Simulation summary

## (010) ordered Hf₀.₅Ti₀.₅Si₂ surface (space group No. 38), slab thickness = 5.4 Å
r2SCAN results
density of states within about 0.2 eV of the Fermi level: 0.780 states/eV per atom

## (100) AuCu₂Sn surface (space group No. 40), slab thickness = 6.5 Å
PBE results
density of states within about 0.2 eV of the Fermi level: 0.393 states/eV per atom

## (11-20) Ti₂Co₃Al₃ surface (space group No. 160), slab thickness = 5.5 Å
r2SCAN results
remark: doubtful
density of states within about 0.2 eV of the Fermi level: 0.671 states/eV per atom
spin polarisation near the Fermi level: -27.52 %
largest spin moment on one atom: 2.067 μB

## TiCuSb (space group No. 194)
WC results
density of states within about 0.2 eV of the Fermi level: 1.164 states/eV per atom